Calculated properties

* AgGa$_3$As$_2$S$_2$ (#115), on the lattice of AgGa3As2Se2: optB88-vdW (remark: without LO-TO splitting) ω$_{max}$(Γ) 288 cm^-1
* AuCu$_3$ (#194): mBEEF formation energy -0.1 eV/atom [lab value: AuCu3 (phase not stated): formation enthalpy = -6.84 kcal/mol (298.15 K)]
* Cs$_2$MgI$_2$Cl$_2$ (#139): HSE cell volume per atom 38 A^3/atom
* IrRhIn$_2$ (#225): BEEF-vdW formation energy -0.2 eV/atom
* AuPd$_2$In (#123): r²SCAN intrinsic resistivity at 300 K 10 micro-ohm cm
* orthorhombic Bi$_2$SiO$_5$ (#36), -2% uniaxial strain along [100]: r²SCAN calculated smallest direct gap 3.184 eV
* Mg2Sc6C (Fm-3m), on the lattice of Mg2Sc6O: r²SCAN+rVV10 calculated E$_g$ 0.0 eV
* Cd2Ni3Si (R-3m), on the lattice of Mg2Ni3Si: r²SCAN lowest zone-center optical phonon frequency (negative if imaginary) 128.1 cm^-1